At the r²SCAN+rVV10 shifted to the HSE06 gap level, C13H13NO6 [P-1] shows a theoretical onset above band gap of 0.07 eV, an onset of direct absorption at 10 per μm of 3.04 eV, a direct absorption at 589 nm of 0.00 per μm and an efficiency of an ideal solar cell 0.5 μm thick by direct absorption of 4.1 %.
At the r²SCAN shifted to the HSE06 gap level, Sr$_2$NpO$_2$N$_2$ [I4/mmm] shows a theoretical onset above band gap of 0.00 eV, an onset of direct absorption at 10 per μm of 1.84 eV, a direct absorption at 589 nm of 10 per μm and an efficiency of an ideal solar cell 0.5 μm thick by direct absorption of 27.3 %.
According to r²SCAN+rVV10 shifted to the HSE06 gap, RbLiSnAs2 [C2/m] has a theoretical onset above band gap of 0.08 eV, an onset of direct absorption at 10 per μm of 2.43 eV, a direct absorption at 589 nm of 6.2 per μm and an efficiency of an ideal solar cell 0.5 μm thick by direct absorption of 18.1 %.
At the r²SCAN+U+rVV10 shifted to the HSE06 gap level, FePdCl$_5$ [C2/c] shows a theoretical onset above band gap of 0.19 eV, an onset of direct absorption at 10 per μm of 2.84 eV, a direct absorption at 589 nm of 0.0087 per μm and an efficiency of an ideal solar cell 0.5 μm thick by direct absorption of 16.3 %.
According to r²SCAN+U+rVV10 shifted to the HSE06 gap, manganese(III) oxychloride [P2$_1$/m] has a theoretical onset above band gap of 0.18 eV, an onset of direct absorption at 10 per μm of 2.92 eV, a direct absorption at 589 nm of 0.00 per μm and an efficiency of an ideal solar cell 0.5 μm thick by direct absorption of 14.1 %.
At the r²SCAN shifted to the HSE06 gap level, ZnRuO$_4$ [P2/c] shows a theoretical onset above band gap of 0.10 eV, an onset of direct absorption at 10 per μm of 1.32 eV, a direct absorption at 589 nm of 37 per μm and an efficiency of an ideal solar cell 0.5 μm thick by direct absorption of 29.7 %.
At the r²SCAN+rVV10 shifted to the HSE06 gap level, Tl$_2$NdSmSe$_4$ [P2/m] (remark: 4f levels left out) shows a theoretical onset above band gap of 1.05 eV, an onset of direct absorption at 10 per μm of 3.43 eV, a direct absorption at 589 nm of 0.00 per μm and an efficiency of an ideal solar cell 0.5 μm thick by direct absorption of 5.3 %.
According to r²SCAN+U shifted to the HSE06 gap, BaDyFe4O7 [P1] (remark: 4f levels left out) has a theoretical onset above band gap of 0.28 eV, an onset of direct absorption at 10 per μm of 2.31 eV, a direct absorption at 589 nm of 0.00 per μm and an efficiency of an ideal solar cell 0.5 μm thick by direct absorption of 13.8 %.
According to r²SCAN+rVV10 shifted to the HSE06 gap, FrCmTe$_2$ [R$\bar{3}$m] has a theoretical onset above band gap of 0.18 eV, an onset of direct absorption at 10 per μm of 2.71 eV, a direct absorption at 589 nm of 0.66 per μm and an efficiency of an ideal solar cell 0.5 μm thick by direct absorption of 17.8 %.
At the r²SCAN shifted to the HSE06 gap level, CuCaSbSe₃ [P2₁/m, monoclinic] shows a theoretical onset above band gap of 0.44 eV, an onset of direct absorption at 10 per μm of 2.41 eV, a direct absorption at 589 nm of 5.0 per μm and an efficiency of an ideal solar cell 0.5 μm thick by direct absorption of 19.3 %.
According to r²SCAN shifted to the HSE06 gap, SrAgCrSe$_3$ [P2$_1$/m] has a theoretical onset above band gap of 0.52 eV, an onset of direct absorption at 10 per μm of 1.93 eV, a direct absorption at 589 nm of 21 per μm and an efficiency of an ideal solar cell 0.5 μm thick by direct absorption of 19.6 %.
According to r²SCAN shifted to the HSE06 gap, Sr$_3$Ag$_2$Sc$_2$O$_5$S$_2$ [I4/mmm] has a theoretical onset above band gap of 0.02 eV, an onset of direct absorption at 10 per μm of 4.11 eV, a direct absorption at 589 nm of 0.00 per μm and an efficiency of an ideal solar cell 0.5 μm thick by direct absorption of 11.3 %.
According to r²SCAN+rVV10 shifted to the HSE06 gap, KGdSiTe$_4$ [P2$_1$] has a theoretical onset above band gap of 0.19 eV, an onset of direct absorption at 10 per μm of 2.55 eV, a direct absorption at 589 nm of 1.7 per μm and an efficiency of an ideal solar cell 0.5 μm thick by direct absorption of 20.9 %.
At the r²SCAN shifted to the HSE06 gap level, Rb$_4$MgCdSn$_2$ [C2/m] shows a theoretical onset above band gap of 0.39 eV, an onset of direct absorption at 10 per μm of 1.60 eV, a direct absorption at 589 nm of 53 per μm and an efficiency of an ideal solar cell 0.5 μm thick by direct absorption of 12.5 %.
At the r²SCAN shifted to the HSE06 gap + SOC level, AgBi2CuO2S2 [P-4m2] shows a theoretical onset above band gap of 0.32 eV, an onset of direct absorption at 10 per μm of 2.09 eV, a direct absorption at 589 nm of 11 per μm and an efficiency of an ideal solar cell 0.5 μm thick by direct absorption of 23.2 %.
At the r²SCAN+rVV10 shifted to the HSE06 gap level, PdSe$_2$Cl$_2$ [C2/m] shows a theoretical onset above band gap of 0.10 eV, an onset of direct absorption at 10 per μm of 1.03 eV, a direct absorption at 589 nm of 49 per μm and an efficiency of an ideal solar cell 0.5 μm thick by direct absorption of 17.0 %.
At the r²SCAN+rVV10 shifted to the HSE06 gap level, C$_{11}$H$_{21}$AuCl$_4$N$_2$ [Cmc2$_1$] shows a theoretical onset above band gap of 0.22 eV, an onset of direct absorption at 10 per μm of 2.92 eV, a direct absorption at 589 nm of 0.00 per μm and an efficiency of an ideal solar cell 0.5 μm thick by direct absorption of 8.1 %.
According to r²SCAN+rVV10 shifted to the HSE06 gap, K$_4$La$_3$CeTe$_8$ [R$\bar{3}$m] has a theoretical onset above band gap of 1.08 eV, an onset of direct absorption at 10 per μm of 3.65 eV, a direct absorption at 589 nm of 0.00 per μm and an efficiency of an ideal solar cell 0.5 μm thick by direct absorption of 3.6 %.
According to r²SCAN+rVV10 shifted to the HSE06 gap, C$_{10}$H$_{10}$Cl$_4$MnN$_2$ [C2/c] has a theoretical onset above band gap of 0.01 eV, an onset of direct absorption at 10 per μm of 3.60 eV, a direct absorption at 589 nm of 1.1 per μm and an efficiency of an ideal solar cell 0.5 μm thick by direct absorption of 14.3 %.
At the r²SCAN+rVV10 shifted to the HSE06 gap level, Cs$_3$Sn$_2$Cl$_7$ [I4/mmm] shows a theoretical onset above band gap of 0.00 eV, an onset of direct absorption at 10 per μm of 2.54 eV, a direct absorption at 589 nm of 6.1 per μm and an efficiency of an ideal solar cell 0.5 μm thick by direct absorption of 28.2 %.
According to r²SCAN+rVV10 shifted to the HSE06 gap, AgInSnSe$_4$ [I$\bar{4}$] has a theoretical onset above band gap of 0.04 eV, an onset of direct absorption at 10 per μm of 2.52 eV, a direct absorption at 589 nm of 5.7 per μm and an efficiency of an ideal solar cell 0.5 μm thick by direct absorption of 29.3 %.
At the r²SCAN shifted to the HSE06 gap level, Na3AgO2 [Ibam] shows a theoretical onset above band gap of 0.93 eV, an onset of direct absorption at 10 per μm of 4.03 eV, a direct absorption at 589 nm of 0.00 per μm and an efficiency of an ideal solar cell 0.5 μm thick by direct absorption of 4.4 %.
According to r²SCAN shifted to the HSE06 gap, NaOsO3 [Pnma] has a theoretical onset above band gap of 0.29 eV, an onset of direct absorption at 10 per μm of 2.09 eV, a direct absorption at 589 nm of 12 per μm and an efficiency of an ideal solar cell 0.5 μm thick by direct absorption of 21.4 %.
According to r²SCAN+rVV10 shifted to the HSE06 gap, C$_{15}$H$_{19}$NO$_2$S [P$\bar{1}$] has a theoretical onset above band gap of 0.06 eV, an onset of direct absorption at 10 per μm of 4.03 eV, a direct absorption at 589 nm of 0.00 per μm and an efficiency of an ideal solar cell 0.5 μm thick by direct absorption of 5.6 %.
According to r²SCAN+rVV10 shifted to the HSE06 gap, CuScSnTe$_3$ [P2$_1$/m] has a theoretical onset above band gap of 0.74 eV, an onset of direct absorption at 10 per μm of 1.94 eV, a direct absorption at 589 nm of 41 per μm and an efficiency of an ideal solar cell 0.5 μm thick by direct absorption of 15.3 %.
According to r²SCAN shifted to the HSE06 gap, Pm$_3$AgO$_6$ [P$\bar{1}$] (remark: 4f levels left out) has a theoretical onset above band gap of 0.20 eV, an onset of direct absorption at 10 per μm of 3.02 eV, a direct absorption at 589 nm of 0.00 per μm and an efficiency of an ideal solar cell 0.5 μm thick by direct absorption of 8.5 %.
According to r²SCAN+rVV10 shifted to the HSE06 gap, Pb$_4$SnTeS$_4$ [R3m] has a theoretical onset above band gap of 0.16 eV, an onset of direct absorption at 10 per μm of 1.60 eV, a direct absorption at 589 nm of 31 per μm and an efficiency of an ideal solar cell 0.5 μm thick by direct absorption of 18.6 %.
At the r²SCAN+rVV10 shifted to the HSE06 gap level, BaAlPbH [P3m1] shows a theoretical onset above band gap of 0.05 eV, an onset of direct absorption at 10 per μm of 1.55 eV, a direct absorption at 589 nm of 29 per μm and an efficiency of an ideal solar cell 0.5 μm thick by direct absorption of 25.4 %.
According to r²SCAN shifted to the HSE06 gap, TmP5 [P21/m] (remark: 4f levels left out) has a theoretical onset above band gap of 0.64 eV, an onset of direct absorption at 10 per μm of 2.31 eV, a direct absorption at 589 nm of 7.9 per μm and an efficiency of an ideal solar cell 0.5 μm thick by direct absorption of 12.0 %.
At the r²SCAN shifted to the HSE06 gap + SOC level, Tl$_3$Bi$_2$ScTe$_6$ [C2/m] shows a theoretical onset above band gap of 0.39 eV, an onset of direct absorption at 10 per μm of 1.28 eV, a direct absorption at 589 nm of 62 per μm and an efficiency of an ideal solar cell 0.5 μm thick by direct absorption of 3.2 %.
At the r²SCAN+U shifted to the HSE06 gap level, Ac$_2$MnInO$_6$ [C2/m] shows a theoretical onset above band gap of 0.59 eV, an onset of direct absorption at 10 per μm of 3.01 eV, a direct absorption at 589 nm of 0.00 per μm and an efficiency of an ideal solar cell 0.5 μm thick by direct absorption of 4.1 %.
According to r²SCAN+rVV10 shifted to the HSE06 gap, CsUOSe$_2$ [P2$_1$/m] has a theoretical onset above band gap of 0.21 eV, an onset of direct absorption at 10 per μm of 3.62 eV, a direct absorption at 589 nm of 0.00 per μm and an efficiency of an ideal solar cell 0.5 μm thick by direct absorption of 3.8 %.